DFT results

Within r2SCAN+rVV10, perovskite-type SrZrO₃ ((001) thin film at a biaxial misfit strain of +2%, Pnma symmetry) (remark: not checked against measurements) is found to have a mean strontium–ligand distance of 2.708 Å, a shortest Sr bond length of 2.539 Å, an effective coordination number (ECoN) of Sr of 7.9, a max. Sr displacement from ideal site of 0.16 Å, a mean zirconium–ligand distance of 2.111 Å and a shortest Zr bond length of 2.080 Å.